Simulation summary

| Compound | Symmetry | Case | Method | Remark | Result |
|---|---|---|---|---|---|
| WC | #187 | free-standing (0001) nanofilm (thickness 4.97 nm), 35-atomic-layer slab, W termination on both surfaces, 300 K, current ∥ [1-100] | RPBE on rescaled r2SCAN geometries | not checked against measurements; its bands differ slightly from the self-consistent ones | ballistic conductance per width (Fermi level shifted by -0.2 eV) 25.1 G₀/nm; ballistic conductance per width (Fermi level shifted by -0.1 eV) 22.3 G₀/nm; ballistic conductance per width (Fermi level shifted by +0.1 eV) 16.5 G₀/nm; ballistic conductance per width (Fermi level shifted by +0.2 eV) 14.8 G₀/nm |
| Ir | #225 | free-standing (110) nanofilm (thickness 0.68 nm), 5-monolayer film, J ∥ [1-10], 300 K | PBEsol + non-self-consistent spin-orbit coupling on rescaled r2SCAN geometries | not checked against measurements; functionals differ widely on its moments | ballistic conductance per width (Fermi level shifted by -0.2 eV) 10.9 G₀/nm; ballistic conductance per width (Fermi level shifted by -0.1 eV) 11.9 G₀/nm; ballistic conductance per width (Fermi level shifted by +0.1 eV) 12.6 G₀/nm; ballistic conductance per width (Fermi level shifted by +0.2 eV) 12.6 G₀/nm |
| Mo | #229 | free-standing (111) nanofilm (thickness 0.73 nm), 8 atomic layers thick, top surface covered by an ordered hydrogen overlayer at 5.8 atoms nm⁻², T = 300 K, current ∥ [10-1] | r2SCAN meta-GGA | not checked against measurements | ballistic conductance per width 4.81 G₀/nm; ballistic conductance per cross-sectional area 0.512 ×10¹⁵ S/m²; ratio to the bulk's ballistic conductance per area 0.445; ratio to the bulk's conductivity (at the same constant relaxation time) 0.126; ratio to the clean film's ballistic conductance (along the same crystal direction) 0.666 |
| RuSi | #221 | free-standing (111) nanofilm (thickness 1.09 nm), 13-atomic-layer slab, Si termination on both surfaces, 300 K, current ∥ [1-21] | PBEsol + non-self-consistent spin-orbit coupling on rescaled r2SCAN geometries | not checked against measurements | ballistic conductance per width 6.87 G₀/nm; ballistic conductance per cross-sectional area 0.487 ×10¹⁵ S/m²; ratio to the bulk's ballistic conductance per area 1.12; ratio to the bulk's conductivity (at the same constant relaxation time) 0.818 |
| Os | #194 | free-standing (10-10) nanofilm (thickness 1.9 nm), 16-atomic-layer slab, Os termination on both sides, each cut 0.79 Å above the adjacent layer, 300 K, current ∥ [1-210] | PBEsol + non-self-consistent spin-orbit coupling on rescaled r2SCAN geometries | not checked against measurements; functionals differ widely on its moments | ballistic conductance per width (Fermi level shifted by -0.2 eV) 25.8 G₀/nm; ballistic conductance per width (Fermi level shifted by -0.1 eV) 25.9 G₀/nm; ballistic conductance per width (Fermi level shifted by +0.1 eV) 27.2 G₀/nm; ballistic conductance per width (Fermi level shifted by +0.2 eV) 27.8 G₀/nm |
| MoP | #187 | free-standing (10-10) nanofilm (thickness 0.84 nm), 6 atomic layers thick, different top and bottom surfaces, ordered adsorption of N (9.7 atoms/nm²) on the P-terminated top only, conduction along [0001] at 300 K | PBEsol + non-self-consistent spin-orbit coupling on rescaled r2SCAN geometries | not checked against measurements | ballistic conductance per width 6.73 G₀/nm; ballistic conductance per cross-sectional area 0.624 ×10¹⁵ S/m²; ratio to the bulk's ballistic conductance per area 0.824; ratio to the bulk's conductivity (at the same constant relaxation time) 0.864; ratio to the clean film's ballistic conductance (along the same crystal direction) 0.778 |
| Al3Sc | Pm-3m | free-standing 0.72 nm thick (110) film, 5 atomic layers, both faces Al-terminated, with 4.2 F atoms/nm² adsorbed in an ordered layer on the top face, 300 K, current along [001] | r2SCAN meta-GGA | not checked against measurements | ballistic conductance per width 6.35 G₀/nm; ballistic conductance per cross-sectional area 0.681 ×10¹⁵ S/m²; ratio to the bulk's ballistic conductance per area 1.17; ratio to the bulk's conductivity (at the same constant relaxation time) 0.798; ratio to the clean film's ballistic conductance (along the same crystal direction) 0.861 |
| RhAl | #221 | free-standing (110) nanofilm (thickness 0.42 nm), 2-monolayer film, J ∥ [1-10], 300 K | PBEsol on rescaled r2SCAN geometries | not checked against measurements | ballistic conductance per width (Fermi level shifted by -0.2 eV) 5.13 G₀/nm; ballistic conductance per width (Fermi level shifted by -0.1 eV) 5.46 G₀/nm; ballistic conductance per width (Fermi level shifted by +0.1 eV) 6.12 G₀/nm; ballistic conductance per width (Fermi level shifted by +0.2 eV) 6.79 G₀/nm |
| Au | Fm-3m | free-standing 1.86 nm thick (100) film, 9 atomic layers, 300 K, current along [011] | PBEsol + non-self-consistent spin-orbit coupling on rescaled r2SCAN geometries | not checked against measurements | ballistic conductance per width 20.8 G₀/nm; ballistic conductance per cross-sectional area 0.878 ×10¹⁵ S/m²; ratio to the bulk's ballistic conductance per area 0.958; ratio to the bulk's conductivity (at the same constant relaxation time) 0.884 |
| MoSi2 | I4/mmm | free-standing 0.91 nm thick (110) film, 4 atomic layers, 300 K, current along [1-10] | RPBE on rescaled r2SCAN geometries | not checked against measurements | ballistic conductance per width (Fermi level shifted by -0.2 eV) 5.73 G₀/nm; ballistic conductance per width (Fermi level shifted by -0.1 eV) 5.69 G₀/nm; ballistic conductance per width (Fermi level shifted by +0.1 eV) 5.46 G₀/nm; ballistic conductance per width (Fermi level shifted by +0.2 eV) 6.32 G₀/nm |
| CoSi2 | Fm-3m | free-standing 3.07 nm thick (111) film, 30 atomic layers, both faces Si-terminated and cut 0.77 Å above the next Co layer, 300 K, current along [10-1] | PBEsol on rescaled r2SCAN geometries | not checked against measurements | ballistic conductance per width (Fermi level shifted by -0.2 eV) 31.3 G₀/nm; ballistic conductance per width (Fermi level shifted by -0.1 eV) 30.5 G₀/nm; ballistic conductance per width (Fermi level shifted by +0.1 eV) 28.3 G₀/nm; ballistic conductance per width (Fermi level shifted by +0.2 eV) 26.0 G₀/nm |
| NiAl | Pm-3m | free-standing 0.61 nm thick (110) film, 3 atomic layers, with 8.6 H atoms/nm² adsorbed in an ordered layer on the top face, 300 K, current along [001] | PBEsol on rescaled r2SCAN geometries | not checked against measurements | ballistic conductance per width 7.21 G₀/nm; ballistic conductance per cross-sectional area 0.920 ×10¹⁵ S/m²; ratio to the bulk's ballistic conductance per area 0.925; ratio to the bulk's conductivity (at the same constant relaxation time) 0.673; ratio to the clean film's ballistic conductance (along the same crystal direction) 0.767 |
| NiSi | Pnma | free-standing 0.84 nm thick (001) film, 12 atomic layers, both faces Si-terminated and cut 0.59 Å above the next Ni layer, with 5.9 O atoms/nm² adsorbed in an ordered layer on the top face, 300 K, current along [010] | RPBE on rescaled r2SCAN geometries | not checked against measurements | ballistic conductance per width (Fermi level shifted by -0.2 eV) 4.39 G₀/nm; ballistic conductance per width (Fermi level shifted by -0.1 eV) 5.01 G₀/nm; ballistic conductance per width (Fermi level shifted by +0.1 eV) 6.07 G₀/nm; ballistic conductance per width (Fermi level shifted by +0.2 eV) 6.12 G₀/nm |
| RuAl | Pm-3m | free-standing 0.63 nm thick (110) film, 3 atomic layers, with 7.9 N atoms/nm² adsorbed in an ordered layer on the top face, 300 K, current along [001] | PBEsol on rescaled r2SCAN geometries | not checked against measurements | ballistic conductance per width 6.64 G₀/nm; ballistic conductance per cross-sectional area 0.814 ×10¹⁵ S/m²; ratio to the bulk's ballistic conductance per area 0.636; ratio to the bulk's conductivity (at the same constant relaxation time) 0.369; ratio to the clean film's ballistic conductance (along the same crystal direction) 0.751 |
| Ta | #229 | free-standing (100) nanofilm (thickness 0.66 nm), 4-monolayer film, J ∥ [011], 300 K | r2SCAN meta-GGA | not checked against measurements | ballistic conductance per width (Fermi level shifted by -0.2 eV) 7.66 G₀/nm; ballistic conductance per width (Fermi level shifted by -0.1 eV) 5.62 G₀/nm; ballistic conductance per width (Fermi level shifted by +0.1 eV) 7.55 G₀/nm; ballistic conductance per width (Fermi level shifted by +0.2 eV) 9.77 G₀/nm |
| CoSi | #198 | free-standing (111) nanofilm (thickness 0.76 nm), asymmetric slab of 12 atomic layers, Co-terminated top surface cut 0.71 Å above the next Si layer, T = 300 K, transport along [10-1] | RPBE on rescaled r2SCAN geometries | not checked against measurements; functionals differ widely on its moments | ballistic conductance per width (Fermi level shifted by -0.2 eV) 1.84 G₀/nm; ballistic conductance per width (Fermi level shifted by -0.1 eV) 2.41 G₀/nm; ballistic conductance per width (Fermi level shifted by +0.1 eV) 3.09 G₀/nm; ballistic conductance per width (Fermi level shifted by +0.2 eV) 2.09 G₀/nm |
| Ru | #194 | free-standing (10-10) nanofilm (thickness 2.35 nm), 20-atomic-layer slab, Ru termination on both sides, each cut 0.78 Å above the adjacent layer, 300 K, current ∥ [1-210] | PBEsol on rescaled r2SCAN geometries | not checked against measurements; functionals differ widely on its moments | ballistic conductance per width (Fermi level shifted by -0.2 eV) 38.5 G₀/nm; ballistic conductance per width (Fermi level shifted by -0.1 eV) 38.1 G₀/nm; ballistic conductance per width (Fermi level shifted by +0.1 eV) 38.1 G₀/nm; ballistic conductance per width (Fermi level shifted by +0.2 eV) 39.7 G₀/nm |
| Cu | #225 | free-standing (100) nanofilm (thickness 0.54 nm), 3-monolayer film, J ∥ [001], 300 K | RPBE on rescaled r2SCAN geometries | not checked against measurements | ballistic conductance per width 8.31 G₀/nm; ballistic conductance per cross-sectional area 1.17 ×10¹⁵ S/m²; ratio to the bulk's ballistic conductance per area 1.11; ratio to the bulk's conductivity (at the same constant relaxation time) 1.06 |
| WSi2 | #139 | free-standing (110) nanofilm (thickness 1.36 nm), 6-monolayer film, J ∥ [1-10], 300 K | PBEsol + non-self-consistent spin-orbit coupling on rescaled r2SCAN geometries | not checked against measurements | ballistic conductance per width (Fermi level shifted by -0.2 eV) 6.47 G₀/nm; ballistic conductance per width (Fermi level shifted by -0.1 eV) 6.62 G₀/nm; ballistic conductance per width (Fermi level shifted by +0.1 eV) 7.25 G₀/nm; ballistic conductance per width (Fermi level shifted by +0.2 eV) 7.41 G₀/nm |
| Mo2N | I41/amd | free-standing 0.37 nm thick (101) film, 6 atomic layers, both faces Mo-terminated and cut 0.94 Å above the next Mo/N layer, 300 K, current along [010] | r2SCAN meta-GGA | not checked against measurements; magnetic here, unlike the bulk, perhaps spuriously | ballistic conductance per width (Fermi level shifted by -0.2 eV) 3.27 G₀/nm; ballistic conductance per width (Fermi level shifted by -0.1 eV) 3.00 G₀/nm; ballistic conductance per width (Fermi level shifted by +0.1 eV) 3.11 G₀/nm; ballistic conductance per width (Fermi level shifted by +0.2 eV) 2.70 G₀/nm |
| CoAl | Pm-3m | free-standing 0.73 nm thick (111) film, 9 atomic layers, both faces Al-terminated, 300 K, current along [1-21] | RPBE on rescaled PBEsol geometries | not checked against measurements | ballistic conductance per width (Fermi level shifted by -0.2 eV) 7.92 G₀/nm; ballistic conductance per width (Fermi level shifted by -0.1 eV) 7.78 G₀/nm; ballistic conductance per width (Fermi level shifted by +0.1 eV) 6.26 G₀/nm; ballistic conductance per width (Fermi level shifted by +0.2 eV) 5.83 G₀/nm |
| Al | Fm-3m | free-standing 0.92 nm thick (111) film, 4 atomic layers, 300 K, current along [10-1] | RPBE on rescaled r2SCAN geometries | not checked against measurements | ballistic conductance per width 16.0 G₀/nm; ballistic conductance per cross-sectional area 1.32 ×10¹⁵ S/m²; ratio to the bulk's ballistic conductance per area 0.917; ratio to the bulk's conductivity (at the same constant relaxation time) 0.744 |
| IrAl | #221 | free-standing (110) nanofilm (thickness 1.06 nm), 5-monolayer film, J ∥ [001], 300 K | PBEsol + non-self-consistent spin-orbit coupling on rescaled r2SCAN geometries | not checked against measurements | ballistic conductance per width 10.2 G₀/nm; ballistic conductance per cross-sectional area 0.745 ×10¹⁵ S/m²; ratio to the bulk's ballistic conductance per area 2.29; ratio to the bulk's conductivity (at the same constant relaxation time) 1.94 |
| Co | #194 | free-standing (0001) nanofilm (thickness 1.39 nm), 7-monolayer film, J ∥ [1-100], 300 K | RPBE on rescaled PBEsol geometries | not checked against measurements | ballistic conductance per width (Fermi level shifted by -0.2 eV) 18.9 G₀/nm; ballistic conductance per width (Fermi level shifted by -0.1 eV) 20.2 G₀/nm; ballistic conductance per width (Fermi level shifted by +0.1 eV) 19.5 G₀/nm; ballistic conductance per width (Fermi level shifted by +0.2 eV) 20.6 G₀/nm |